Q: What does r2SCAN+D3(BJ) give for As substituting for Cd in wurtz-stannite CdAg₂SiS₄ (1 in 4)?
A: The net magnetic moment of the simulation cell (spin only) is 1 μB and the largest local spin magnetic moment μ_spin is 0.280 μB.

Q: What does r2SCAN give for vanadium substituting for Ti (site 2 of 5) in monoclinic Ti₅HfN₄O₆ in Cm, monoclinic (1 in 15)?
A: The net magnetic moment of the simulation cell (spin only) is 1 μB and the largest local spin magnetic moment μ_spin is 0.714 μB.

Task: estimate the r2SCAN+D3(BJ)-ATM result for As substituting for Cd in stannite CdCu₂SiTe₄ (1 in 4) (remark: doubtful).
Answer: net magnetic moment of the simulation cell (spin only) 0.111 μB and largest local spin magnetic moment μ_spin 0.040 μB

Q: What does PBEsol give for Cr substituting for Si in Al2SiO5 in Pnnm (1 in 4)?
A: The net magnetic moment of the simulation cell (spin only) is 2 μB and the largest local spin magnetic moment μ_spin is 1.575 μB.

Q: What does LDA give for Sb substituting for Zn (site 3 of 3) in Mg2HgZn3S6 in Cm (1 in 9)?
A: The net magnetic moment of the simulation cell (spin only) is 0.926 μB and the largest local spin magnetic moment μ_spin is 0.256 μB.

Task: estimate the r2SCAN+D3(BJ) result for S substituting for Br (4-fold site) in orthorhombic Cu₂RbBr₃ in Cmcm, orthorhombic (1 in 12).
Answer: net magnetic moment of the simulation cell (spin only) 1 μB and largest local spin magnetic moment μ_spin 0.147 μB

Task: estimate the vdW-DF result for Ti substituting for Zn in sphalerite (ZnS) (1 in 16).
Answer: net magnetic moment of the simulation cell (spin only) 2 μB and largest local spin magnetic moment μ_spin 1.720 μB

Q: What does AM05 give for Pb substituting for Sc in monoclinic In₂ScYN₄ in P2/m, monoclinic (1 in 4) (remark: doubtful)?
A: The net magnetic moment of the simulation cell (spin only) is 0.357 μB and the largest local spin magnetic moment μ_spin is 0.062 μB.